Computed values

Calculations on I3F (Cmc21) with sX-LDA yield a me* of 0.35 m_0. With DFT (r2SCAN), we obtain for Ti2Ta2Ru (I4/mmm) (on the lattice of Ti2Mo2Ru) a N(E) within ~0.2 eV of EF of 1.039 states/eV per atom. Calculations on ordered In0.5Al0.5Sb (P3m1) (-2.25% biaxial strain in the (0001) plane) with DFT (r2SCAN) yield an out-of-plane strain ε⊥ for the (0001) orientation of 1.091 %. With DFT (r2SCAN), we obtain for IrAsTe (Pca2_1) (remark: without LO-TO splitting) a highest-frequency Γ mode without LO–TO splitting of 257 1/cm. With r2SCAN+D3(BJ), we obtain for SbAsTeSe2 (Cm) a theoretical direct band gap of 0.520 eV. Calculations on SrLaPt2Sb2 (P-3m1) with HSE12s yield a cell volume per atom of 26 Å3/atom. Calculations on AgInGa (Ima2) with DFT (PBEsol) yield a ΔHf of 0.0 eV per atom. With DFT (PBEsol), we obtain for BaAgZn2 (Fm-3m) (on the lattice of BaMgZn2) a N(E) within ~0.2 eV of EF of 0.850 states/eV per atom, a Fermi velocity averaged over the Fermi surface of 4.293 10⁵ m/s, a direction-averaged Drude plasma frequency of 4.536 eV and a direction-averaged ρλ of 11.43 10⁻¹⁶ Ω m². Calculations on CuGa3As2Se2 (P-4m2) with DFT (LDA) yield a cell volume per atom of 22 Å3/atom. Calculations on La2InSi (Amm2) with HSE12 yield a theoretical bandgap energy of 0.0 eV. Calculations on ordered InP0.4As0.4Sb0.2 (I-4m2) with DFT (PBEsol) yield a GH of 26.32 GPa, an E_Hill of 68.31 GPa, a second-order elastic constant C11 of 97.21 GPa, a second-order elastic constant C12 of 27.64 GPa, a second-order elastic constant C13 of 44.41 GPa and a second-order elastic constant C33 of 78.77 GPa. Calculations on Mo2In3Sb (Fmm2) with HISS yield a theoretical bandgap energy of 0.0 eV. Calculations on SrCr2C2 (I4/mmm) with hybrid DFT (HSE06) yield a net magnetization of 1.0 μB/atom. Calculations on Ir5Al4Ge (P4/mmm) with DFT (PBEsol) (remark: doubtful: the k-mesh, or the interpolation on it, may be too coarse; without LO-TO splitting) yield a highest-frequency Γ mode without LO–TO splitting of 432 1/cm. Calculations on ordered Cd0.5Zn0.5SiAs2 (I-4) (-1% biaxial strain in the (100) plane) with PBE0 yield a cell volume per atom of 23 Å3/atom. Calculations on BaCaIrAgN (Imma) (-0.5% biaxial strain in the (001) plane) with DFT (PBEsol) yield a cell volume per atom of 22 Å3/atom.